Calculations on monolayer SnSiSSe in the SnS structure (Si, Se above, Sn, S below) (second-lowest form kept from a search in a 2×2 cell, on the polar form's lattice, space group P1) with r²SCAN+rVV10 (remark: not checked against measurements; only roughly relaxed, and may have returned to the polar or another known form) yield a magnitude of the electrostatic potential step across it of 0.67 V and a thickness measured from the bottom atomic plane to the top atomic plane of 3.47 Å.